First-principles data

1. rock-salt yttrium arsenide, (001) surface plane, 8.7 Å thick: GGA-PBE mean NN distance 2.862 Å, height difference between the highest and lowest nuclei in the film 5.940 Å, min. internuclear distance 2.811 Å
2. fcc iridium (space group #225), (001) surface plane, 21.1 Å thick: GGA-PBEsol mean NN distance 2.681 Å, height difference between the highest and lowest nuclei in the film 18.99 Å, min. internuclear distance 2.638 Å
3. beta-yttrium disilicate, (110) surface plane, 16.1 Å thick: GGA-PBEsol mean NN distance 1.742 Å, height difference between the highest and lowest nuclei in the film 15.03 Å, min. internuclear distance 1.622 Å
4. titanium monosilicide, (010)-oriented film, t ≈ 13 Å, outermost Ti atoms replaced with Hf: GGA-PBE mean NN distance 2.639 Å, separation of the outermost nuclei along the surface normal 11.09 Å, shortest interatomic distance between a substituted site and the remainder of the film 2.648 Å
5. HfNi2Si2 (space group #139), (100) surface plane, 5.6 Å thick: GGA-PBE mean NN distance 2.348 Å, height difference between the highest and lowest nuclei in the film 4.196 Å, min. internuclear distance 2.203 Å
6. RuNiSi4 (space group #123), (101) surface plane, 6.4 Å thick: GGA-PBEsol mean NN distance 2.309 Å, height difference between the highest and lowest nuclei in the film 4.477 Å, min. internuclear distance 2.253 Å
7. TiZrPTe2 (space group C2/m), sheet, 1 layer: PBE+D3(BJ) mean NN distance 2.644 Å, separation of the outermost nuclei along the surface normal 6.600 Å, cell parameter a 3.685 Å, b 6.405 Å
8. chromium(II) fluoride (space group #14), (010) surface plane, 6.9 Å thick: GGA-PBEsol mean NN distance 1.958 Å, height difference between the highest and lowest nuclei in the film 6.331 Å, min. internuclear distance 1.941 Å
9. Zr2Ti2NbN5 (space group #12), (100) surface plane, 17.9 Å thick: GGA-PBEsol mean NN distance 2.091 Å, height difference between the highest and lowest nuclei in the film 16.67 Å, min. internuclear distance 1.904 Å
10. NiSi, (001) film, about 8 Å thick, with Ge for the outermost Si: GGA-PBE mean NN distance 2.297 Å, separation of the outermost nuclei along the surface normal 7.709 Å, shortest interatomic distance between a substituted site and the remainder of the film 2.393 Å
11. MoReS4 (space group #59), two-dimensional crystal, 1-layer slab: PBE+D3(BJ) mean NN distance 2.391 Å, separation of the outermost nuclei along the surface normal 3.304 Å, cell parameter a 3.102 Å, b 5.494 Å
12. sodium nitrite (space group #44), (100) surface plane, 8.9 Å thick: r²SCAN mean NN distance 1.544 Å, height difference between the highest and lowest nuclei in the film 7.039 Å, min. internuclear distance 1.264 Å
13. CsKPtCl3Br3 (space group R3m), (11-20) surface, 15.0 Å film: GGA-PBE mean NN distance 2.652 Å, height difference between the highest and lowest nuclei in the film 14.50 Å, min. internuclear distance 2.359 Å
14. ScCu3In2O6 (space group #12), (010) surface plane, 9.8 Å thick: GGA-PBEsol mean NN distance 1.884 Å, height difference between the highest and lowest nuclei in the film 8.081 Å, min. internuclear distance 1.797 Å
15. L12-ordered Fe3Pd, (111) surface plane, 4.2 Å thick: GGA-PBEsol mean NN distance 2.440 Å, height difference between the highest and lowest nuclei in the film 2.397 Å, min. internuclear distance 2.385 Å
16. BiYO3 (space group #156), (11-20) surface plane, 5.6 Å thick: GGA-PBE mean NN distance 2.149 Å, height difference between the highest and lowest nuclei in the film 4.164 Å, min. internuclear distance 2.066 Å
17. AuCoAs2 (space group P-3m1), (10-10) surface, 10.0 Å film: GGA-PBE mean NN distance 2.424 Å, height difference between the highest and lowest nuclei in the film 8.497 Å, min. internuclear distance 2.312 Å
18. bismuth oxytelluride (space group #139), (101) surface plane, 7.6 Å thick: GGA-PBEsol mean NN distance 2.352 Å, height difference between the highest and lowest nuclei in the film 5.854 Å, min. internuclear distance 2.156 Å
19. beta-MoSi2 (space group P6222), (0001) surface, 11.0 Å film: GGA-PBEsol mean NN distance 2.501 Å, height difference between the highest and lowest nuclei in the film 8.839 Å, min. internuclear distance 2.437 Å
20. hcp Zn (space group P63/mmc), (10-10) surface, 13.6 Å film: GGA-PBEsol mean NN distance 2.586 Å, height difference between the highest and lowest nuclei in the film 11.54 Å, min. internuclear distance 2.586 Å
21. GaAl2P3 (space group #44), (010) surface plane, 5.8 Å thick: GGA-PBEsol mean NN distance 2.342 Å, height difference between the highest and lowest nuclei in the film 4.266 Å, min. internuclear distance 2.324 Å
22. antifluorite rubidium selenide (space group #225), (111) surface plane, 18.4 Å thick: GGA-PBEsol mean NN distance 3.437 Å, height difference between the highest and lowest nuclei in the film 16.05 Å, min. internuclear distance 3.433 Å
23. Pd2Ga (space group #62), (010) surface plane, 8.2 Å thick: GGA-PBE mean NN distance 2.550 Å, height difference between the highest and lowest nuclei in the film 6.217 Å, min. internuclear distance 2.516 Å
24. In2GaSb3 (space group #119), (100) surface plane, 6.8 Å thick: GGA-PBEsol mean NN distance 2.744 Å, height difference between the highest and lowest nuclei in the film 5.204 Å, min. internuclear distance 2.637 Å
25. ordered Hf0.5Zr0.5S2 (space group #14), (010) surface plane, 9.4 Å thick: GGA-PBEsol mean NN distance 2.467 Å, height difference between the highest and lowest nuclei in the film 8.730 Å, min. internuclear distance 2.424 Å
26. Na2LiN3O6 (space group Imm2), (010) surface, 15.4 Å film: GGA-PBEsol mean NN distance 1.529 Å, height difference between the highest and lowest nuclei in the film 13.72 Å, min. internuclear distance 1.261 Å
27. niobium diarsenide (space group #12), (100) surface plane, 16.3 Å thick: GGA-PBEsol mean NN distance 2.606 Å, height difference between the highest and lowest nuclei in the film 14.55 Å, min. internuclear distance 2.473 Å
28. HfSnO4 (space group #65), (100) surface plane, 10.2 Å thick: GGA-PBEsol mean NN distance 2.019 Å, height difference between the highest and lowest nuclei in the film 9.324 Å, min. internuclear distance 1.962 Å
29. ordered W0.5Mo0.5O3 (space group #38): GGA-PBEsol (remark: doubtful) mean NN distance 1.781 Å
30. delafossite copper indium oxide (space group #166), (10-10) surface plane, 3.9 Å thick: GGA-PBE mean NN distance 1.876 Å, height difference between the highest and lowest nuclei in the film 2.873 Å, min. internuclear distance 1.735 Å
31. LaRu2P2 (space group I4/mmm), (101) surface, 3.8 Å film: GGA-PBEsol mean NN distance 2.413 Å, height difference between the highest and lowest nuclei in the film 2.425 Å, min. internuclear distance 2.257 Å
32. hexagonal close-packed nickel, (0001) surface plane, 16.3 Å thick: GGA-PBE mean NN distance 2.476 Å, height difference between the highest and lowest nuclei in the film 14.25 Å, min. internuclear distance 2.470 Å